With r²SCAN, we obtain for a Zn atom (bonded to 4 O; 2.03 Å from the defect) at an O vacancy (charge +2; the missing O was bonded to 1 Ga and 3 Zn; nearest metals Zn at 2.0 Å, Zn at 2.1 Å, Zn at 2.1 Å, Ga at 2.5 Å and Zn at 3.2 Å) in amorphous mixed oxide of indium, gallium and zinc in the atomic proportions 1:3:6 (remark: not checked against measurements; a learned potential made the glass; without the cell's charged background, about 0.2 eV higher per unit of positive charge; with the core hole its sign may differ) an initial-state chemical shift of the Zn 1s binding energy from its mean in the defect-free film of 0.25 eV and a Zn 1s binding energy shift without final-state effects, relative to the same atom in the absence of the defect of 0.00 eV.